DFT results

- TiTaMoRh [F-43m]: r²SCAN unscreened Drude plasma frequency ħω_p 3.93 eV, lowest bulk plasmon energy 10.58 eV, opaque-surface solar absorptance α_sol 38 %, visible light transmission (VLT) through a 10 nm film 8 %, mean imaginary dielectric constant ε₂ due to interband transitions at wavelengths of 800 to 2500 nm 40
- KMnCl3 [P4/mbm]: r²SCAN+U shifted to the HSE06 gap photon energy hν at the 1 per micron onset of direct absorption 5.70 eV, computed absorption onset energy minus bandgap 0.22 eV, photon energy hν at the 10 per micron onset of direct absorption 5.87 eV, optical absorption coefficient for vertical transitions at a wavelength of 589 nm 0.00 per μm, ideal solar conversion efficiency of a 0.5 micron thick PV cell without phonon-assisted absorption 0.0 %
- BaBiSb [Cmcm]: r²SCAN+rVV10 magnitude of C_Q(Bi) 993 MHz, position of the highest-frequency peak in the bismuth NQR spectrum 165 MHz, V_zz at the Sb nucleus -47.1 ×10²¹ V/m², Sb quadrupolar asymmetry parameter η_Q 0.21, magnitude of C_Q(Sb) 619 MHz, position of the highest-frequency peak in the antimony NQR spectrum 184 MHz
- YZn [Pnma]: r²SCAN Y 4d orbital occupancy per atom 2.4, occupied Y 4d band center relative to the Fermi level -1.48 eV, Zn 3d orbital occupancy per atom 9.9, occupied Zn 3d band center relative to the Fermi level -7.24 eV
- Ba2AuS3 [Immm]: r²SCAN+rVV10 Re(ε) at 633 nm 5.0, imaginary relative permittivity (2nk) at 633 nm 0.93
- Li2Nb4O11 [C2/c]: r²SCAN Nb 4d orbital occupancy per atom 2.5, DOS-weighted average of E − E_VBM over occupied Nb 4d states -3.68 eV, O 2p orbital occupancy per atom 4.9, DOS-weighted average of E − E_VBM over occupied O 2p states -2.24 eV
- YAgIn2 [P4/mmm]: r²SCAN average partial charge on yttrium by Bader partitioning 1.54 e, average partial charge on silver by Bader partitioning -0.67 e, average partial charge on indium by Bader partitioning -0.43 e
- Cs4RbNaAs2 [P-6m2]: r²SCAN+rVV10 V_zz at the Rb nucleus 11.5 ×10²¹ V/m², Rb quadrupolar asymmetry parameter η_Q 0.00, magnitude of C_Q(Rb) 37.0 MHz, position of the highest-frequency peak in the rubidium NQR spectrum 18.5 MHz, V_zz at the Na nucleus 1.51 ×10²¹ V/m², Na quadrupolar asymmetry parameter η_Q 0.00